| crystal | space group | system | functional | formation energy per atom [eV/atom] | expt. |
|---|---|---|---|---|---|
| Cu$_{6}$InP$_{3}$ | P4/mmm | - | r2SCAN+rVV10 | 0.10 | - |
| BiNb$_{2}$O$_{7}$ | P2$_{1}$/c | - | r2SCAN+rVV10 | -2.40 | - |
| Cu$_{2}$As | P4/nmm | no spin | r2SCAN+rVV10 | 0.00 | - |
| HgWI6 | P42/mcm | - | r2SCAN+rVV10 | 0.00 | - |
| Cu$_{2}$FeSc$_{3}$O$_{7}$ | R3m | - | r2SCAN+U | -2.71 | - |
| α-cristobalite silica | - | - | r²SCAN | -3.02 | formation enthalpy = -907.8 kJ/mol (alpha cristobalite, 298 K) |
| HgThSe$_{4}$ | P$\bar{1}$ | - | r2SCAN+rVV10 | -1.11 | - |
| SnMoO3 | P-1 | - | r2SCAN+rVV10 | -1.79 | - |
| AgCuSb$_{2}$Te$_{2}$S$_{2}$ | Cmc2$_{1}$ | - | vdW-DF3-opt2 | -0.13 | - |
| Ag3InGeO5 | P-1 | - | r²SCAN | -1.02 | - |
| Li$_{6}$Mn$_{2}$O$_{5}$F$_{3}$ | Cc | - | HSE | -2.35 | - |
| Na$_{2}$HfS$_{3}$ | C2/c | - | HSE | -1.63 | - |
| AgGeSiTe$_{4}$ | P1 | - | r2SCAN+rVV10 | -0.03 | - |
| MnCo2Ir | P4/mmm | - | r²SCAN | -0.16 | - |
| MgIn$_{2}$Ga | Amm2 | - | r²SCAN | -0.05 | - |
| AlF | P3 | - | r²SCAN | -2.51 | - |
| Ga$_{2}$Ge | Amm2 | - | r²SCAN | 0.05 | - |
| Ag3ScZrTe5 | C2/m | - | r²SCAN | -0.72 | - |
| Al$_{2}$Si | P4/mmm | - | r²SCAN | 0.20 | - |
| KSrNbVO$_{6}$ | Fddd | - | r²SCAN | -2.87 | - |
| GeSeS | I212121 | - | r2SCAN+rVV10 | -0.35 | - |
| TeSeO$_{4}$ | Ima2 | - | r²SCAN | -0.90 | - |
| Ba$_{2}$As | I4$_{1}$/amd | - | r²SCAN | -1.07 | - |
| Cu$_{3}$GaO$_{3}$ | P6$_{3}$/mmc | - | r²SCAN | -0.81 | - |